Simulation summary

| Compound | Symmetry | System | Functional | Remark | ω_max(Γ) [cm-1] | experimental value |
|---|---|---|---|---|---|---|
| Hf4Ga2CN | P-3m1 | - | PET-MAD-S 1.6 (machine-learned potential) | without LO-TO splitting | 590 | - |
| Cd2Pt3Si | R-3m | - | HSE | without LO-TO splitting | 317 | - |
| NaMoCl6 | R-3 | +2% uniaxial strain parallel to [0001] | GGA-PBEsol | without LO-TO splitting | 360 | - |
| IF3 (iodine trifluoride) | Cmc21 | at 1 GPa | PET-MAD-S 1.6+D3(BJ) (machine-learned potential) | doubtful: this method may have relaxed the cell to another structure than the given one; without LO-TO splitting | 588 | - |
| LaPd2Si | R-3m | keeping the LaPd2Ga lattice | optB88-vdW | without LO-TO splitting | 231 | - |
| ordered W3Ge0.5Si0.5 | Pm-3 | - | SevenNet-0 (machine-learned potential) | without LO-TO splitting | 210 | - |
| BaMn2Sn2 | I4/mmm | - | HSE | without LO-TO splitting | 187 | - |
| Rb4HIBr2 | P2/m | - | HSE | without LO-TO splitting | 375 | - |
| Sr4OSe3 | R-3m | - | SevenNet-l3i5 (machine-learned potential) | without LO-TO splitting | 304 | - |
| PtNbSe4 | P2/m | keeping the ZrNbSe4 lattice | HSE06+D3(BJ) | without LO-TO splitting | 272 | - |
| Y2Sc3In2N7 | R3m | -1.5% equibiaxial strain in (0001) | r²SCAN | without LO-TO splitting | 641 | - |
| Si (silicon) | Ia-3 | - | PET-OMAD-S (machine-learned potential) | without LO-TO splitting | 465 | Si (Fd-3m): highest zone-centre phonon 520 cm⁻¹ (Raman scattering) |